First-principles data

Crystal & Symmetry & System & Theory & Remark & Result \\
\hline
ZrSn4Se10 & P-3m1 & neutral Sn vacancy (site 2 of 2), 45-atom cell & r2SCAN+D3(BJ) & doubtful: the cell's symmetry or starting geometry may have kept it from a lower structure & net spin moment of the cell 0.222 μB; largest spin moment on one atom 0.064 μB \\
Mg2CdZn2Te5 & I-4m2 & Bi substituting for Mg, 1 in 6 & DD-r2SCANH & - & net spin moment of the cell 1 μB; largest spin moment on one atom 0.324 μB \\
2H-WS2 & P63/mmc & Co substituting for W, 1 in 8 & r2SCAN+D3(BJ) & doubtful & net spin moment of the cell 3.001 μB \\
tetragonal AuBr$_{4}$Cl$_{2}$CuRb$_{2}$ & I4/mmm, #139 & point defect Te$_\text{Br}$, 1/12 substitution & DFT-PBEsol & - & net spin moment of the cell 1 μB; largest spin moment on one atom 0.425 μB \\
SnGeS2Se2 & P21/m & Ga substituting for Sn, 1 in 4 & HLE17 & doubtful: the moment doesn't fit the electron count, so bands are partly filled on this k-mesh & net spin moment of the cell 0.780 μB; largest spin moment on one atom 0.187 μB \\
monoclinic AsNaS$_{2}$ & Cc, #9 & neutral point defect V$_\text{Na}$, 32 atoms/cell & DFT-r2SCAN & - & net spin moment of the cell 0.999 μB; largest spin moment on one atom 0.130 μB \\
trigonal CCr$_{2}$Hf$_{4}$N$_{5}$ & P$\bar{3}$m1, #164 & neutral point defect V$_\text{C}$, 48 atoms/cell & DFT-HSE06 & - & net spin moment of the cell 22.24 μB; largest spin moment on one atom 2.874 μB \\
ordered BiSbS$_{1.5}$Te$_{1.5}$ & - & point defect Pb$_\text{Bi}$ in a sheet, 1/4 substitution & DFT (LDA) & doubtful & net spin moment of the cell 0.000 μB; largest spin moment on one atom 0.000 μB \\
NiTeO & P4/nmm & Cu substituting for Ni, 1 in 8 & DFT-PBEsol & doubtful & net spin moment of the cell 0.513 μB \\
chalcopyrite AgInS$_{2}$ & I$\bar{4}$2d, #122 & point defect Mo$_\text{Ag}$, 1/8 substitution & DFT-PBEsol & doubtful & net spin moment of the cell 0.192 μB; largest spin moment on one atom 0.057 μB \\
tetragonal B$_{2}$CrIr$_{5}$Sc$_{2}$ & P4/mbm, #127 & vanadium substituting for Cr, 1/4 substitution & DFT-PBEsol & doubtful & net spin moment of the cell 8.313 μB \\
trigonal AlInN$_{3}$Sc & P3m1, #156 & neutral point defect V$_\text{Al}$ (site 1 of 2), 36 atoms/cell & DFT (LDA) & doubtful: the moment doesn't fit the electron count, so bands are partly filled on this k-mesh & net spin moment of the cell 1.555 μB; largest spin moment on one atom 0.210 μB \\
tetragonal ordered ZnS$_{0.25}$Se$_{0.25}$Te$_{0.5}$ & I$\bar{4}$, #82 & point defect Sb$_\text{Se}$, 1/4 substitution & DFT-r2SCAN & doubtful & net spin moment of the cell 0.334 μB; largest spin moment on one atom 0.085 μB \\
orthorhombic CdCsKPb & Ama2, #40 & point defect In$_\text{Pb}$, 1/8 substitution & DFT-HSE06 & - & net spin moment of the cell 1 μB; largest spin moment on one atom 0.150 μB \\
cubic CsI$_{6}$RbSn & F$\bar{4}$3m, #216 & point defect Fe$_\text{Sn}$, 1/4 substitution & TPSSh & doubtful & net spin moment of the cell 3.995 μB \\
thortveitite-type In$_{2}$O$_{7}$Si$_{2}$ & - & point defect Pb$_\text{In}$, 1/6 substitution & DFT-PBEsol & - & net spin moment of the cell 0.974 μB; largest spin moment on one atom 0.190 μB \\